Q: What does r2SCAN+rVV10 give for PtIn2GeS5 (No. 2)?
A: The theoretical density is 5.65 g/cm3, the energy above the convex hull of competing phases is 155 meV atom⁻¹ and the cohesive energy Ec is 3.95 eV per atom.

Task: estimate the DFT-r2SCAN result for Mn2NiGe (No. 119).
Answer: theoretical density 7.75 g/cm3, energy above the convex hull of competing phases 64 meV atom⁻¹, cohesive energy Ec 3.95 eV per atom and total density of states (TDOS) at EF 0.42 per eV per atom

Task: estimate the r2SCAN+rVV10 result for IrV2O7 (No. 2).
Answer: theoretical density 6.65 g/cm3, energy above the convex hull of competing phases 102 meV atom⁻¹, cohesive energy Ec 5.69 eV per atom and total density of states (TDOS) at EF 0.27 per eV per atom

Q: What does DFT-r2SCAN give for CaCuZnMnSe4 (No. 8)?
A: The theoretical density is 4.84 g/cm3, the energy above the convex hull of competing phases is 28 meV atom⁻¹, the cohesive energy Ec is 3.65 eV per atom and the total density of states (TDOS) at EF is 0.16 per eV per atom.

Q: What does DFT-r2SCAN give for MnHfN2 (Pna21)?
A: The theoretical density is 7.90 g/cm3, the energy above the convex hull of competing phases is 73 meV atom⁻¹ and the cohesive energy Ec is 6.06 eV per atom.

Task: estimate the r2SCAN+U result for KSr2LaFe2Os2O12 (No. 123).
Answer: theoretical density 7.12 g/cm3 and energy above the convex hull of competing phases 37 meV atom⁻¹

Q: What does r2SCAN+rVV10 give for VWN3 (No. 29)?
A: The theoretical density is 9.01 g/cm3, the energy above the convex hull of competing phases is 124 meV atom⁻¹ and the cohesive energy Ec is 6.31 eV per atom.

Q: What does rev-vdW-DF2 give for Ta2PdSe6 (No. 12)?
A: The theoretical density is 7.83 g/cm3, the energy above the convex hull of competing phases is -11 meV atom⁻¹ and the total density of states (TDOS) at EF is 0.18 per eV per atom.

Q: What does DFT-r2SCAN give for Hf4Zr3N (P6322)?
A: The theoretical density is 10.20 g/cm3, the energy above the convex hull of competing phases is 22 meV atom⁻¹, the cohesive energy Ec is 6.43 eV per atom and the total density of states (TDOS) at EF is 0.73 per eV per atom.

Q: What does DFT-r2SCAN give for TaGe9 (No. 63)?
A: The theoretical density is 6.63 g/cm3, the energy above the convex hull of competing phases is 176 meV atom⁻¹, the cohesive energy Ec is 4.18 eV per atom and the total density of states (TDOS) at EF is 0.22 per eV per atom.

Task: estimate the r2SCAN+rVV10 result for Zn2InCrS5 (No. 14).
Answer: theoretical density 4.08 g/cm3, energy above the convex hull of competing phases 49 meV atom⁻¹ and cohesive energy Ec 3.71 eV per atom

Q: What does r2SCAN+rVV10 give for Ru2P2S (No. 4)?
A: The theoretical density is 6.81 g/cm3, the energy above the convex hull of competing phases is 65 meV atom⁻¹, the cohesive energy Ec is 5.38 eV per atom and the total density of states (TDOS) at EF is 0.13 per eV per atom.